DFT results

Crystal  Symmetry  experiment  Functional  Lattice constant a [Å]  Lattice constant c [Å]
La7Rh3  P63mc  a = 10.145, c = 6.434 Å (D10_2 type, X-ray diffraction)  r²SCAN  10.104  6.659